We ran r2SCAN+D3(BJ) on C4HN5 [P21/c] (+0.5% uniaxial strain along [100]) and found that its directional harmonic mean hole mass ⟨1/m<sub>h</sub>*⟩⁻¹ is 5.504 m_e.